At the vdW-DF-cx level, PbSi3C2Ge2 (P3m1) shows a volume of 17 Å³ per atom.
At the LDA level, 1T-VTe2 (P-3m1) (+1% uniaxial strain along [0001]) shows a net spin moment of 0.2 μB per atom.
At the GFN1-xTB (tight binding) level, monoclinic SnPbGe2Si16 (Pm) (under biaxial strain of +3% in the (001) plane) shows a volume of 24 Å³ per atom.
At the revPBE level, orthorhombic RbOH (Cmcm) (under biaxial strain of -2% in the (001) plane) (remark: doubtful: it relaxed to a cell whose proportions differ from the given one's by over 8%) shows a lowest ω_opt(Γ) (< 0 if imaginary) of 52.64 cm^-1.
At the PBE level, tetragonal ordered Ba0.5Sr0.5HfO3 (P4/mmm) shows a theoretical band gap Eg of 3.6 eV.
According to LDA, tetragonal MgSnO3 (P4mm) (remark: doubtful) has a hole effective mass mh* harmonically averaged over directions of 2.517 m₀.
According to rev-vdW-DF2, orthorhombic Ge2SnSe2Te (Imm2) has a volume of 27 Å³ per atom.
According to PBEsol, orthorhombic ordered Al0.5Ga0.5Sb0.5As0.5 (Pmm2) (remark: doubtful: the gap is so narrow that the bands may be crossed or inverted) has a theoretical band gap Eg of 0.1 eV.